In₅Al₂P₇ (R3m) by GGA-PBEsol => min. optical phonon freq. at Γ (imag. as negative) 32.22 cm^-1
MnAu₂ (I4/mmm), in the TiAu₂ lattice by r²SCAN => min. optical phonon freq. at Γ (imag. as negative) 100.2 cm^-1